DFT results

The reaction O-AlMe(OiPr)* + OH → O-Al(OiPr)(CH2)* + H2O (hydrogen abstraction by a radical; following O-H* + AlMe2(OiPr) → O-AlMe(OiPr)* + CH4; the grafted Al is bonded to one O and one OH of the surface) on (101) face of α-cristobalite (SiO$_{2}$) bearing 4.9 single silanols (≡Si–OH) per square nanometre (slab area 1.63 nm² per cell) was studied in r²SCAN+rVV10 (remark: not checked against measurements; no saddle was found), where its forward activation energy E$_{a}$ (from the initial state) equals 0.00 eV and its overall energy barrier including desorption (largest rise from any state to a subsequent one) equals 0.97 eV.